Calculated properties

Formula  Symmetry  System  Method  Remark  Result
SiC  F-43m, #216  PKA on the C sublattice, E_PKA = 24.8 eV, one run, T = 0 K, 184 atoms, CN = 4 (Si), initial velocity ≈3° off [110] and 33° off the PKA→bonded neighbor vector, impact parameter b = 0.2 Å to C 3.1 Å ahead  RPBE on r2SCAN geometries  not checked against measurements  max. PE over trajectory frames (perfect lattice taken as zero) 19.62 eV
AlN  P6₃mc, #186  PKA on the N sublattice, wurtzite, PKA bonded to 4 Al, 192-atom supercell at 0 K, recoil direction [0.19 0.81 -1 0.17], 14° from the direction to a bonded neighbor, impact parameter 0.4 Å with the Al atom 1.8 Å ahead, single trajectory at a PKA energy of 61.6 eV  r²SCAN  not checked against measurements  max. PE over trajectory frames (perfect lattice taken as zero) 44.79 eV
Al₂O₃  -  PKA on the O sublattice, corundum structure, PKA coordinated by 4 Al, 190-atom supercell at 0 K, recoil direction [-0.23 1 -0.77 0.51], 55° from the direction to a bonded neighbor, impact parameter 0.7 Å with the O atom 2.6 Å ahead, single trajectory, PKA energy 39.1 eV  RPBE on r2SCAN geometries  not checked against measurements  max. PE over trajectory frames (perfect lattice taken as zero) 28.37 eV
Si  Fd-3m, #227  PKA on the Si sublattice, single 14.3 eV recoil along [-0.6 1 -0.49] in a 144-atom cell at 0 K, 4-fold Si coordination, launched 18° from the vector to a bonded neighbour, initial line of flight passing 0.7 Å from the Si atom 2.2 Å ahead  r2SCAN molecular dynamics  -  PE at 37.55 fs, referenced to the perfect lattice 7.98 eV; PE at 55.81 fs, referenced to the perfect lattice 10.19 eV
Si₃N₄  -  PKA on the N sublattice, β-Si₃N₄, 182-atom supercell, T = 0 K, single 20.6 eV recoil event, site not on a 3-fold axis, coordinated by 3 Si, initial velocity ≈3° from directly away from one bonded atom, 54° from the vector to a bonded atom and 93° from [0001], N lying 4.2 Å along and 0.2 Å off the recoil line  r2SCAN molecular dynamics  -  PE at 2.72 fs, referenced to the perfect lattice 2.95 eV; PE at 3.44 fs, referenced to the perfect lattice 4.21 eV; PE at 5.79 fs, referenced to the perfect lattice 7.73 eV; PE at 8.5 fs, referenced to the perfect lattice 9.94 eV; PE at 11.61 fs, referenced to the perfect lattice 11.59 eV; PE at 17.96 fs, referenced to the perfect lattice 15.05 eV
MgO  Fm-3m, #225  PKA on the Mg sublattice, E_PKA = 67.5 eV, single run, coordination 6 O, 184-atom box, 0 K, recoil angle ≈3° to [111] and 52° to a PKA-to-neighbor bond vector, impact parameter b = 0.2 Å for O 3.6 Å ahead  r2SCAN molecular dynamics  -  PE at 3.41 fs, referenced to the perfect lattice 3.68 eV; PE at 4.89 fs, referenced to the perfect lattice 6.71 eV; PE at 6.91 fs, referenced to the perfect lattice 10.37 eV; PE at 10.08 fs, referenced to the perfect lattice 18.27 eV; PE at 15.48 fs, referenced to the perfect lattice 20.47 eV; PE at 22.85 fs, referenced to the perfect lattice 28.33 eV
ordered Si₀.₅Ge₀.₅  F-43m, #216  PKA on the Si sublattice, 11.9 eV transferred to an atom coordinated to 4 Ge, single event, 144 atoms per cell, 0 K, initial momentum along [-1 1 0.2], 43° off the direction to a bonded atom, Si lying 3.9 Å downrange at a lateral offset of 0.5 Å  r²SCAN  not checked against measurements  max. PE over trajectory frames (perfect lattice taken as zero) 10.27 eV